DFT results

With r2SCAN+rVV10, we obtain for CdZnSb2 in P2_12_12_1 an average volume per atom of 26 Å^3/atom.

Calculations on Sr2Al2O5 in Pbca with HSE06 hybrid DFT yield an average volume per atom of 14 Å^3/atom.

With r2SCAN meta-GGA, we obtain for Y3CuO in Cmcm an average volume per atom of 20 Å^3/atom.

Calculations on Y3Pd4 in R-3 with r2SCAN meta-GGA yield an average volume per atom of 21 Å^3/atom.

Calculations on NbTcBe4 in F-43m with r2SCAN meta-GGA yield an average volume per atom of 11 Å^3/atom.

With r2SCAN+rVV10, we obtain for Ba2TaS4 in I4/mmm an average volume per atom of 26 Å^3/atom.

With r2SCAN meta-GGA, we obtain for RuAs2O6 in P4_2/mnm an average volume per atom of 10 Å^3/atom.

With HSE06 hybrid DFT, we obtain for Sc2TlP in R-3m an average volume per atom of 22 Å^3/atom.

With r2SCAN meta-GGA, we obtain for BaZn2O3 in Immm an average volume per atom of 13 Å^3/atom.

With r2SCAN meta-GGA, we obtain for Mg5In2 in Ibam an average volume per atom of 23 Å^3/atom.

With r2SCAN meta-GGA, we obtain for Ho5GaS4 in I4/m an average volume per atom of 22 Å^3/atom.

Calculations on AgGaTeSe in I2_12_12_1 with HSE06 hybrid DFT yield an average volume per atom of 28 Å^3/atom.

Calculations on chalcopyrite ZnGeSb2 in I-42d with r2SCAN meta-GGA yield an average volume per atom of 28 Å^3/atom.

Calculations on BaAg2O2 in I4_1/amd with r2SCAN meta-GGA yield an average volume per atom of 19 Å^3/atom.

Calculations on MgIn2GeN4 in I-42m with r2SCAN+rVV10 yield an average volume per atom of 14 Å^3/atom.

Calculations on NaMo3Se3 in P6_3/m with r2SCAN+rVV10 yield an average volume per atom of 21 Å^3/atom.